Computed values

crystal  case  method  remark  result
O3 on clean RuO2(110)  intact molecule, surface coverage 0.85 nm^-2  rev-vdW-DF2  at best metastable, as a reacted form is lower in r2SCAN+rVV10  shortest O-Ru bond length between adsorbate and surface 1.94 Å
CH3OH adsorbed on Ru(10-15) precovered with 8.9 CO per nm²  1.35 nm² cell  rev-vdW-DF2  the search may have missed a lower arrangement of the layer  minimum adsorbate–surface O–Ru distance 2.28 Å; longest C–H bond in the adsorbed species 1.10 Å; carbon–oxygen bond length in the adsorbate 1.47 Å; oxygen–hydrogen bond length in the adsorbate 0.99 Å